DFT results

At the TPSS level, CsRbMg2P2 in #99 (remark: doubtful: it includes the strain energy of another functional's geometry) shows an energy of mixing from CsMgP and RbMgP in the P4/nmm structure of 3.255 meV/atom.